DFT results

crystal & symmetry & case & theory & remark & result \\
\hline
α-quartz SiO2 & P3221, no. 154 & Ge atom occupying a Si lattice site neighboring interstitial O, charge 0, C1 symmetry, local vibrational mode: the only one, an asymmetric O-O-Si stretch, in a phonon gap & PBEsol at r²SCAN's lattice & its lab check passed, but had no case like this & wave number within the harmonic approximation 956 cm-1 \\
Si & - & C on a lattice site neighboring O in an interstitial position, charge 0, Cs symmetry, local vibrational mode: the 3rd highest of 5 & r²SCAN & - & wave number within the harmonic approximation 628 cm-1; harmonic mode frequency ω (64-site supercell, Brillouin zone sampled at one point) 612 cm-1; ω_harm (¹²C → ¹³C at the defect's C) 614 cm-1; harmonic frequency with one ²⁸Si atom 1.61 Å from the defect's O replaced by ³⁰Si 625 cm-1 \\